Within r2SCAN-D4//ωB97X-D3(BJ), dissociative electron capture by gaseous CrOF2 to give CrF2 + O⁻ (remark: not checked against measurements) is found to have a thermochemical onset at 0 K of 3.91 eV.
the gas-phase dissociative ionization e⁻ + TiClBr → TiBr⁺ + Cl + 2 e⁻ was studied in r2SCAN-D4//ωB97X-D3(BJ) (remark: not checked against measurements; an electronic state is unsure), where its thermochemical onset at 0 K equals 12.02 eV.
Within PBE0-D3(BJ)//ωB97X-D3(BJ), the gas-phase dissociative electron attachment e⁻ + CH3CHFCH3 → iPr + F⁻ (parent molecule: 2-fluoropropane) (remark: not checked against measurements) is found to have a thermochemical onset at 0 K of 1.51 eV.
the gas-phase dissociative ionization e⁻ + ZrCp2Me2 → ZrCpMe2 + Cp⁺ + 2 e⁻ was studied in r2SCAN-D4//ωB97X-D3(BJ) (remark: not checked against measurements), where its thermochemical onset at 0 K equals 12.31 eV.
the appearance of Cl⁺ from gaseous ScCl2 under electron impact (co-products: ScCl + 2 e⁻) was studied in ωB97M-V//ωB97X-D3(BJ) (remark: not checked against measurements; a ground state's spin is unsure; spin-contaminated), where its thermochemical onset at 0 K equals 17.95 eV.
Within B2GP-PLYP-D3(BJ)//ωB97X-D3(BJ), the gas-phase dissociative ionization e⁻ + GaBr3(py) → GaBr2(py)⁺ + Br + 2 e⁻ (py: pyridine) (remark: not checked against measurements) is found to have a thermochemical onset at 0 K of 9.77 eV.
the gas-phase dissociative electron attachment e⁻ + Zr(NH2)(NMe2) → Zr(NMe2) + NH2⁻ was studied in r2SCAN-D4//ωB97X-D3(BJ) (remark: not checked against measurements; a ground state's spin is unsure), where its thermochemical onset at 0 K equals 3.78 eV.
Within r2SCAN-D4//ωB97X-D3(BJ), the gas-phase dissociative ionization e⁻ + ZrCl2(OEt) → ZrCl(OEt)⁺ + Cl + 2 e⁻ (remark: not checked against measurements) is found to have a thermochemical onset at 0 K of 11.71 eV.
the reaction IrCl(CO)2(g) + e⁻ → IrCl(CO)⁺(g) + CO(g) + 2e⁻ was studied in r2SCAN-D4//ωB97X-D3(BJ) (remark: not checked against measurements), where its thermochemical onset at 0 K equals 12.07 eV.
the gas-phase dissociative ionization e⁻ + WOF4(OMe2) → WOF4 + Me2O⁺ + 2 e⁻ was studied in B2GP-PLYP-D3(BJ)//ωB97X-D3(BJ) (remark: not checked against measurements), where its thermochemical onset at 0 K equals 10.80 eV.
the OH⁻ + CoO(OH) fragmentation channel in DEA to gaseous CoO(OH)2 was studied in r2SCAN-D4//ωB97X-D3(BJ) (remark: not checked against measurements; the double hybrid and the other functionals disagree), where its thermochemical onset at 0 K equals 1.21 eV.
Within CCSD(T)//ωB97X-D3(BJ), the gas-phase dissociative electron attachment e⁻ + MoMe → Mo⁻ + CH3 (remark: not checked against measurements) is found to have a thermochemical onset at 0 K of 1.33 eV.